First-principles data

According to r2SCAN+rVV10, a free-standing HfO2 slab (parent phase: monoclinic P21/c, orientation: (-101), cation layers: 8) (-3% in-plane biaxial strain, unpassivated) (remark: not checked against measurements) has an effective coordination number in cation layer 1 from the surface, averaged over both faces of 5.3, an effective coordination number in cation layer 2 from the surface, averaged over both faces of 6.9, an effective coordination number in cation layer 3 from the surface, averaged over both faces of 6.7 and an effective coordination number in cation layer 4 from the surface, averaged over both faces of 6.8.